Si(100)-(2×1) with H-Si-Si-H surface dimers (one H per dimer atom), reaction PCl3 → PCl2* + Cl*, surface cell area 1.18 nm² by HSE06-D3(BJ)//r2SCAN+rVV10 (remark: r2SCAN+rVV10 missed its lab check on barriers) → E$_{TS}$ − E$_{IS}$, with the adsorbed state as initial state (IS) 1.47 eV, E$_{TS}$ relative to the separated reactants 1.00 eV